Computed values

TiNiSi3 in Cmmm; PET-OMat-S (machine-learned potential) (remark: without LO-TO splitting); highest zone-center phonon frequency: 532 cm-1
NbNaRb2O4 in I-42m, no. 121; GGA-PBEsol (remark: without LO-TO splitting); highest zone-center phonon frequency: 781 cm-1
Cu2CaAsSb in P3m1, no. 156; optPBE-vdW (remark: without LO-TO splitting); highest zone-center phonon frequency: 233 cm-1
Mg3TiZr2 in P4/mmm, no. 123; GGA-PBEsol (remark: without LO-TO splitting); highest zone-center phonon frequency: 279 cm-1